gas-phase dissociation AlMe(NH2)2⁺ → AlMe(NH2) + NH2⁺; ωB97M-V//ωB97X-D3(BJ) (remark: not checked against measurements); dissociation energy D_0 6.86 eV
gas-phase dissociation VO(OMe)⁺ → V(OMe) + O⁺; ωB97M-V//ωB97X-D3(BJ) (remark: not checked against measurements; unsure, as CCSD(T) disagrees); dissociation energy D_0 12.34 eV
the gas-phase dissociation RhBr(CO)3⁺ → RhBr(CO)2 + CO⁺; ωB97M-V//ωB97X-D3(BJ) (remark: not checked against measurements); dissociation energy D_0 6.69 eV
gas-phase dissociation WMe5⁻ → WMe4 + CH3⁻; ωB97M-V//ωB97X-D3(BJ) (remark: not checked against measurements); dissociation energy D_0 2.66 eV
the gas-phase dissociation SnCl(NMe2)⁻ → Sn(NMe2) + Cl⁻; ωB97M-V//ωB97X-D3(BJ) (remark: not checked against measurements); dissociation energy D_0 1.43 eV
gas-phase dissociation WF5(OSiMe3)⁻ → WF5⁻ + OSiMe3; ωB97M-V//ωB97X-D3(BJ) (remark: not checked against measurements); dissociation energy D_0 4.82 eV
the gas-phase dissociation CF2ClCF2Cl⁻ (much stretched) → CF2ClCFCl⁻ (as loosely held pieces) + F, parent molecule: 1,2-dichlorotetrafluoroethane; ωB97M-V//ωB97X-D3(BJ) (remark: not checked against measurements); dissociation energy D_0 3.12 eV
gas-phase dissociation RuCpCl(CO)2⁺ → RuCpCl(CO)⁺ + CO; ωB97M-V//ωB97X-D3(BJ) (remark: not checked against measurements); dissociation energy D_0 1.38 eV